Computed values

When ReMo2S3Se2Te (Cm) is calculated with HSE06+D3(BJ) (remark: doubtful: the cell and its end members may not have kept one structure), the excess enthalpy over a mechanical mixture of Cm Mo3S3Se2Te and Cm Re3S3Se2Te is 39.97 meV per atom.